DFT results

DD-r²SCAN predicts that substitutional N on the O site complexed with substitutional N on the O site (N_O–N_O) in θ-Al2O3 (space group C2/m) (lowest-energy structure taken separately for each charge) (remark: the pair may not be bound; its two charges lie on unlike sites or axes; not checked against measurements) has a transition level ε(0/2-) measured from the VBM of 5.11 eV, a pressure coefficient of the (0/-2) charge transition level with respect to the valence band edge of 12 meV/GPa and a pressure dependence of the (0/-2) level depth below E_C, d(E_C − E_T)/dP of 33 meV/GPa.